Computed values

* low-cristobalite SiO2 (101) facet terminated by single silanols at 4.9/nm², C atom (bonded to 2 H and 2 C; one of 2 alike) of intact adsorbed Mg(EtCp)2, surface concentration Γ = 0.61 nm⁻²: HSE06 ΔSCF on r2SCAN+rVV10 geometries (remark: its lab check passed, but had no case like this) C 1s XPS binding energy referred to the vacuum level of the surface before adsorption and calibrated to a single measured peak 289.66 eV